First-principles data

r²SCAN+rVV10 gives Pca2₁ HfO2 with Lu on 6.25% and Ta on 6.25% of the cation sites (fully relaxed, one Hf28Lu2Ta2O64 SQS, uniform shift-across (SA) switching path through Pbcm, O passing through the cation planes) an average displacement of the anions with respect to the cations of 0.691 Å and a mean effective charge of an anion over its switching displacement of -2.04 e.

transition-state theory on r²SCAN+rVV10 gives the reaction Ru(tmm)(CO)3 → Ru(tmm)(CO)2* + CO (Ru(tmm)(CO)3 = tricarbonyl(trimethylenemethane)ruthenium) at a full inhibitor layer of (dimethylamino)trimethylsilane (bound by SiMe3(NMe2) + H* → SiC3H9* + C2H7N; 2.7 per nm²) on amorphous Al2O3 with 7.2×10¹⁴ OH/cm² (lateral cell area 1.11 nm², under 10 Pa of gas) (remark: not checked against measurements; a higher saddle may lie on the way; from a constrained structure, not a true saddle; one patch of a glass that a learned potential made; the slab has a lower form; with estimated vibrations) a common logarithm of the net per-site reaction rate in s⁻¹ at 150 °C, competition from other reactions ignored of -31.8, a common logarithm of the net per-site reaction rate in s⁻¹ at 250 °C, competition from other reactions ignored of -25.7 and a common logarithm of the net per-site reaction rate in s⁻¹ at 350 °C, competition from other reactions ignored of -21.6.